According to (RPA+rSE)@PBEsol//r²SCAN+rVV10, the reaction HF(g) → HF(surface, split or whole) on HF-modified hydroxylated α-cristobalite SiO₂(101), starting from 4.9 single silanols per nm² and adsorbing 1.2 HF per nm² (in-plane supercell area: 1.63 nm2) (remark: not checked against measurements) has a mean reaction energy (from zero up to this coverage) of -1.02 eV.
According to rev-vdW-DF2//r²SCAN+rVV10, bis(tert-butylimido)bis(dimethylamido)molybdenum adsorbed on a full inhibitor layer of butylphosphonic acid (bound by BuPO3H2 → PC4H10O3* + ½ H2; 5.9 per nm²), less one molecule per cell, on bare Mo(110) surface (1.54 nm² periodic slab model) (remark: not checked against measurements; the reference layer relaxed to a lower form) has a molecular adsorption energy (negative if bound) of -0.56 eV.
According to r²SCAN + T-matrix and Boltzmann transport, Ge at the Al position (GeAl) in zinc-blende aluminum phosphide [#216] (q = +1, defect density 1×10²⁰ cm⁻³, without phonon-carrier scattering) (remark: this method missed its lab check on dopants that give free carriers; the defect's scattering is probably a little low) has a lattice thermal conductivity at 200 K of 93.7 W/(m K), a lattice thermal conductivity at 400 K of 49.6 W/(m K) and a lattice thermal conductivity at 600 K of 33.8 W/(m K).
At the rev-vdW-DF2 level, Ru(PF₂)₂(PF₃)* dissociation into Ru(PF₂)(PF₃)* and PF₂* on Ru(0001) shows a Ru-P distance in the transition state (breaking bond) of 3.10 Å, a magnitude of the transition state's imaginary frequency (rigid slab) of 59 cm-1, a net Bader charge on the adsorbate in the transition state of -0.37 e and a zero-point correction to the forward barrier of -0.01 eV.
At the r²SCAN level, bismuth on the tantalum sublattice at the γus configuration for (110) slip by 1/2[1-11] in cubic tantalum [#229] shows a Bader charge of Bi (on the site nearest the fault plane) of -0.86 e, a distance from Bi to its nearest atom (on the site nearest the fault plane) of 2.933 Å, a Bader charge of Bi (far from the fault) of -0.85 e, a distance from Bi to its nearest atom (far from the fault) of 2.967 Å and a relaxation volume (far from the fault) of 6.1 Å³.
At the transition-state theory on rev-vdW-DF2//r²SCAN+rVV10 level, the reaction O-H* + AlMe2(OiPr) → O-AlMe(OiPr)* + CH4 (AlMe2(OiPr) = isopropoxodimethylaluminium) on amorphous Al₂O₃ surface with an OH density of 7.2 nm⁻² (1.11 nm² surface unit cell, gas-phase pressure of 10 Pa) (remark: this method missed its lab check on sticking probabilities; includes a surface proton's move; one patch of a glass that a learned potential made; the slab has a lower form; with estimated vibrations) shows a log10 of the rate constant of the reaction from the adsorbed state in s⁻¹ (250 °C) of 6.9.
At the ωB97X-D3(BJ) level, the transition state (TS) of the reaction SiCl(CH₃)₃(g) + SiF(OH)(OSiH₃)₂(g) → Si(CH₃)₃(OSiF(OSiH₃)₂)(g) + HCl(g) (singlet path; second reactant: a molecular model of a silanol beside a fluoride; surface modeled: silica) shows a H-Cl distance (forming bond) of 1.99 Å and a H-Cl Mayer bond order (forming bond) of 0.17.
According to HSE06, an O atom (bonded to 3 Al at 1.80 to 1.89 Å; 2.6 Å from the defect's centre; 1.2 Å into the amorphous Al2O3 from the interface at the N face (000-1) of Al0.25Ga0.75N) at an O vacancy (charge +2; 2.9 Å into the amorphous Al2O3 from the interface at the N face (000-1) of Al0.25Ga0.75N) in a stack of Al2O3 on Al0.25Ga0.75N(0001) (remark: one small model of the interface; the glass has partly ordered; includes a wider rearrangement of the stack; atoms move off their sites) has an intrinsic-atomic-orbital (IAO) charge of O (ground state) of -0.88 e.
At the binary-encounter-Bethe (BEB) theory on Hartree-Fock orbitals with an ωB97M-V threshold level, gaseous Ge(NMe2) (name: (dimethylamido)germanium) (remark: not checked against measurements) shows a total electron-impact ionization cross section at 50 eV of 11.5 Å², a total electron-impact ionization cross section at 70 eV of 11.7 Å², a total electron-impact ionization cross section at 100 eV of 11.1 Å², a total electron-impact ionization cross section at 200 eV of 8.53 Å², a total electron-impact ionization cross section at 500 eV of 4.88 Å² and a total electron-impact ionization cross section at 1000 eV of 2.93 Å².
According to ωB97X-D3(BJ), gaseous WCl2⁻ (quartet, anion of: tungsten dichloride) (remark: a ground state's spin is unsure) has a Hirshfeld charge on the W atom of -0.28 e, a Hirshfeld charge on each Cl atom of -0.36 e, a Hirshfeld spin population on the W atom of 2.83 and a Hirshfeld spin population on each Cl atom of 0.09.
According to r²SCAN+rVV10, the reaction Si-H + H2 → Si-H + H2 of one molecule with one Si-H bond in hydrogenated amorphous silicon nitride (SiN:H) with 20% H (modelled as Si44N62H26) (at one 1.48 Å bond picked as typical, with the attacked Si bonded to 1 H and 3 N, and the leaving H to 1 Si) (remark: the glass is a bond-switching model; an exchange, so it measures only a rearrangement of the glass) has a zero-point correction to the reaction energy (from the free gas and the empty glass, with the by-product removed to the gas) of 0.00 eV.
At the harmonic transition-state theory on optB88-vdW//rev-vdW-DF2 level, *CH₂N → *HCN + *H over Rh(111) (remark: the same calculation in rev-vdW-DF2 missed its lab check on barriers) shows a log10 of the forward rate constant in s⁻¹ (200 °C) of 4.8, a log10 of the forward rate constant in s⁻¹ (300 °C) of 6.3, a log10 of the forward rate constant in s⁻¹ (400 °C) of 7.3 and a log10 of the backward rate constant in s⁻¹ (300 °C, per site at unit coverages) of 6.5.